DFT results

According to PBEsol, trigonal MoTa3C2 (P3m1) has a theoretical electronic band gap of 0.0 eV.
According to TPSS, zinc-blende ZnS (+1.5% biaxial strain in the (001) plane) has a theoretical electronic band gap of 2.2 eV. Experiment gives unstrained ZnS (zincblende, F-43m) a band gap of 3.66 eV (300 K).
According to RPBE, trigonal GaScN2 (P3m1) (+3% biaxial strain in the (0001) plane, other dimensions held) has a theoretical electronic band gap of 1.6 eV.
At the r²SCAN+SOC level, antifluorite Li2Se (at 2 GPa) shows a theoretical electronic band gap of 3.3 eV.
According to PBE0, tetragonal AlGaSb2 (P-4m2) (+1.5% biaxial strain in the (001) plane) (remark: doubtful) has a theoretical electronic band gap of 1.5 eV.
According to RPBE, tetragonal NbTaN (P4/nmm) has a theoretical electronic band gap of 0.0 eV.
At the PBE0@PBE level, antifluorite Na2O (at 7.5 GPa) shows a theoretical electronic band gap of 4.7 eV.
At the GW (G₀W₀@PBE) level, α-AlLiO2 shows a theoretical electronic band gap of 9.2 eV.
At the r²SCAN level, TaNbMoC2 (R3m) shows a theoretical electronic band gap of 0.0 eV.
According to HSE06@PBE, Li4Mg3ZnAs4 (P-43m) has a theoretical electronic band gap of 1.9 eV.
At the HSE06 level, KO3Br (R3m) (+2.4% biaxial strain in the (0001) plane) (remark: doubtful: the step to a band edge, which was taken from another method's bands, may not hold here) shows a theoretical electronic band gap of 5.3 eV.
At the PBE level, cubic BN (F-43m) (+3% biaxial strain in the (110) plane) shows a theoretical electronic band gap of 4.2 eV. Experiment gives unstrained BN (zincblende, F-43m) a band gap of 6.4 eV (300 K).